Calculations on the initial uptake of tricarbonyl(trimethylenemethane)ruthenium after the inhibitor N,N-dimethylaniline (100 Pa; a layer with a one-molecule gap in each cell wherever it stays) on uncovered TiN(100) compared with amorphous SiO2 having an OH density of 4.1 nm⁻² (under 10 Pa of precursor) with transition-state theory on r2SCAN+rVV10 (no better than guessing on published processes) (remark: this method missed its lab check on sticking probabilities; first steps on ideal surfaces, not a film's selectivity; one patch of a glass that a learned potential made; the reference surface relaxed to a lower form; the slab has a lower form; this approach missed its lab check on selectivity) yield a log10 of the uptake rate on TiN(100) over that on SiO2 (150 °C) of 7.2.